Task: estimate the DFT-PBE result for a neutral Pt vacancy (V_Pt) (next to 2 Ge, 4 Pd and 4 Si) in GePd2Pt2Si3 (No. 6) (32 atoms per supercell).
Answer: D(E) averaged from about 0.4 eV below to about 0.4 eV above E_F 0.281 states/eV per atom

Task: estimate the PBE+SOC result for GeSi3Ti4 (No. 10).
Answer: D(E) averaged from about 0.4 eV below to about 0.4 eV above E_F 0.581 states/eV per atom

Task: estimate the DFT-r2SCAN result for neutral antisite Ti on the Nb sublattice (Ti_Nb) in NbTi5 (No. 191) (36 atoms per supercell).
Answer: D(E) averaged from about 0.4 eV below to about 0.4 eV above E_F 1.144 states/eV per atom

Q: What does revTPSS give for C2CrTi (No. 166) (remark: doubtful: the average over energy may be far from the value at the Fermi level itself, and can even change the other way)?
A: The D(E) averaged from about 0.4 eV below to about 0.4 eV above E_F is 0.556 states/eV per atom.

Q: What does DFT-r2SCAN give for a Cd atom occupying an In lattice site (Cd_In) (site 1 of 3) in GaInTe2 (No. 6) (16.7% Cd-doped)?
A: The D(E) averaged from about 0.4 eV below to about 0.4 eV above E_F is 0.373 states/eV per atom.

Q: What does DFT (LDA) give for TiSSe (P-3m1)?
A: The D(E) averaged from about 0.4 eV below to about 0.4 eV above E_F is 0.307 states/eV per atom.

Q: What does PBE+D3(BJ) give for a neutral Se vacancy (Vac_Se) in MoS2Se2V (No. 187) (24 atoms per supercell)?
A: The D(E) averaged from about 0.4 eV below to about 0.4 eV above E_F is 0.264 states/eV per atom, the total spin magnetic moment of the cell is 0.000 μ_B and the max. atomic spin moment m_s is 0.000 μ_B.

Task: estimate the DFT (LDA) result for a Bi atom occupying a Sn lattice site (Bi_Sn) (site 1 of 2) in Ag2Cu3NiSn2 (No. 38) (12.5% Bi-doped).
Answer: D(E) averaged from about 0.4 eV below to about 0.4 eV above E_F 0.373 states/eV per atom

Task: estimate the DFT-PBE result for In substituting for Ge in Cd3GeS4 (R3m) (1 in 4).
Answer: D(E) averaged from about 0.4 eV below to about 0.4 eV above E_F 0.086 states/eV per atom

Q: What does r2SCAN+D3(BJ) give for 1T-TaS2 (P-3m1)?
A: The D(E) averaged from about 0.4 eV below to about 0.4 eV above E_F is 0.446 states/eV per atom.

Q: What does DFT-r2SCAN give for Ir2O8RuV (No. 35)?
A: The D(E) averaged from about 0.4 eV below to about 0.4 eV above E_F is 0.384 states/eV per atom, the spin polarization P close to the Fermi level is 25.63 % and the max. atomic spin moment m_s is 0.841 μ_B.

Q: What does DFT-PBE give for a neutral native C interstitial (C_i) in AlCNb2 MAX phase (32 atoms per supercell)?
A: The D(E) averaged from about 0.4 eV below to about 0.4 eV above E_F is 0.383 states/eV per atom.

Q: What does revPBE give for a neutral In vacancy (next to 6 As, 1 Ga and 1 In) in In5GaAs6 (Amm2) (24-atom cell)?
A: The D(E) averaged from about 0.4 eV below to about 0.4 eV above E_F is 0.331 states/eV per atom.

Task: estimate the DFT-PBE result for a Nb atom occupying a Ti lattice site (Nb_Ti) in Al2CoPt2Ti (No. 38) (1/6 substitution).
Answer: D(E) averaged from about 0.4 eV below to about 0.4 eV above E_F 0.685 states/eV per atom, spin polarization P close to the Fermi level 3.69 % and max. atomic spin moment m_s 0.526 μ_B

Q: What does DFT-PBEsol give for La2Zn17 (No. 166)?
A: The D(E) averaged from about 0.4 eV below to about 0.4 eV above E_F is 0.271 states/eV per atom.

Q: What does DFT (LDA) give for KBi2 (Fd-3m) (remark: doubtful: the k-mesh, or the interpolation on it, may be too coarse)?
A: The D(E) averaged from about 0.4 eV below to about 0.4 eV above E_F is 0.343 states/eV per atom.

Task: estimate the DFT-r2SCAN result for a neutral Tl vacancy (V_Tl) in SSeTlYb (No. 160) (28 atoms per supercell).
Answer: D(E) averaged from about 0.4 eV below to about 0.4 eV above E_F 1.378 states/eV per atom

Q: What does LAK give for Al12NbTa2Ti (No. 47) (remark: doubtful: the average over energy may be far from the value at the Fermi level itself, and can even change the other way)?
A: The D(E) averaged from about 0.4 eV below to about 0.4 eV above E_F is 0.223 states/eV per atom.

Task: estimate the BLYP result for AgCuNi4Sb2 (No. 123).
Answer: D(E) averaged from about 0.4 eV below to about 0.4 eV above E_F 0.539 states/eV per atom

Q: What does rVV10 give for Au substituting for Pt (site 1 of 2) in WMoPt2 (Pmm2) (25% Au)?
A: The D(E) averaged from about 0.4 eV below to about 0.4 eV above E_F is 0.655 states/eV per atom.

Task: estimate the optB86b-vdW result for neutral C in an interstitial position (C_i) in N3TiZr2 (No. 10) (24 atoms per supercell).
Answer: D(E) averaged from about 0.4 eV below to about 0.4 eV above E_F 0.346 states/eV per atom

Task: estimate the DFT-PBEsol result for neutral antisite Ta on the Nb sublattice (Ta_Nb) in N2NbTa (No. 187) (36 atoms per supercell).
Answer: D(E) averaged from about 0.4 eV below to about 0.4 eV above E_F 0.090 states/eV per atom

Q: What does DFT-r2SCAN give for a Zr atom occupying a Hf lattice site (Zr_Hf) in CHf2Sn MAX phase (25% Zr-doped)?
A: The D(E) averaged from about 0.4 eV below to about 0.4 eV above E_F is 0.338 states/eV per atom.

Q: What does DFT-PBEsol give for Co4Fe6NiPt (No. 12)?
A: The D(E) averaged from about 0.4 eV below to about 0.4 eV above E_F is 1.040 states/eV per atom, the spin polarization P close to the Fermi level is -51.49 % and the max. atomic spin moment m_s is 2.626 μ_B.